Computed values

Cs₂KYBr₆ (space group Fm3̄m, No. 225) (+1.2% equibiaxial strain in (001)) was studied in HSE06, where its calculated bandgap equals 5.41 eV.

Ca₂HfTiO₆ (space group I4/m, No. 87) (1.5 GPa) was studied in evGW0@PBEsol, where its calculated bandgap equals 5.39 eV.

Within rev-vdW-DF2, C₂F₆O (space group P2₁/m, No. 11) is found to have a calculated bandgap of 3.33 eV.

Within r2SCAN, Ba2CaAs2 (space group Cmc21) is found to have a calculated bandgap of 1.30 eV.

PdAuSn₄ (space group P4/mmm, No. 123) was studied in HSE06, where its calculated bandgap equals 0.00 eV.

TiIn₂AlO₆ (space group R3, No. 146) was studied in r²SCAN+SOC, where its calculated bandgap equals 0.00 eV.

Within r²SCAN+rVV10, MoHf₂Se₃Te₃ (space group P3m1, No. 156) (at the lattice parameters of MoW₂Se₃Te₃) is found to have a calculated bandgap of 0.00 eV.

MnFeCo₃PtNi₂ (space group P2/m, No. 10) (+1.2% equibiaxial strain in (001)) was studied in HSE06, where its calculated bandgap equals 0.00 eV.

Cd₂HgC₃N₆ (space group C2/m, No. 12) was studied in DD-r²SCANH, where its calculated bandgap equals 2.96 eV.

Within r²SCANh, C₅H₅Cl₃Ti (space group P2₁/m, No. 11) (1.5 GPa) is found to have a calculated bandgap of 3.61 eV.

Ba2SnSb2 (space group Immm) (on the lattice of Ba2SnBi2) was studied in HSE06, where its calculated bandgap equals 0.00 eV.

Within GW (G0W0 from HSE06), SnHgSe2 (space group I-42d) is found to have a calculated bandgap of 1.00 eV.

MgCdAgInS₄ (space group Cm, No. 8) was studied in HSE06, where its calculated bandgap equals 1.56 eV.

Within HSE06+D3, ScSb₃Se₄Te₂ (space group Cm, No. 8) (-1% [010] uniaxial strain) is found to have a calculated bandgap of 0.96 eV.

Within rev-vdW-DF2, FeSi₄O₄ (space group Cmmm, No. 65) is found to have a calculated bandgap of 0.00 eV.

WMoO6 (space group R3m) (-1.5% biaxial strain in the (0001) plane) was studied in vdW-DF-C09, where its calculated bandgap equals 1.92 eV.